Calculated properties

compound & space group & system & method & remark & total magnetization of the cell [Bohr magnetons] & maximum local spin moment [Bohr magnetons] \\
\hline
trigonal In2Ga4As3Sb3 & #157 & point defect Pb_In, 1 in every 6 substituted & GAM & doubtful & 0.470 & 0.046 \\